low-density amorphous structure of InGaZnO4 at 5.53 grams per cubic centimetre, In atom (bonded to 5 O at 2.03 to 2.25 Å), defect-free, quenched sample 6
functional: HSE06 on r2SCAN geometries
remark: such values missed their lab check, which had only other elements; a learned potential made the glass
C_Q(¹¹⁵In): -242 MHz